Formula & Case & Method & Remark & Harmonic vibrational frequency [cm-1] \\
\hline
alpha-cristobalite SiO$_2$ (101) surface carrying 4.9 × 10¹⁴ single silanols/cm² & band of the N-Si stretch of SiH bonded to two N and O (mixed with the symmetric N-C stretch of CH3 bonded to N; one mode per cell) at the reacting site after the step Hf-O-H* + SiH(NMe2)3 → Hf-O-SiH(NMe2)2* + HNMe2 (earlier: HfCl4 binds at O-H and loses Cl as HCl, then H2O replaces the grafted group's Cl with OH, releasing HCl (three times)), A$_{cell}$ = 1.6 nm² & DFT-PBEsol & such values missed their lab check in r2SCAN+rVV10; the product may have lower forms & 594 \\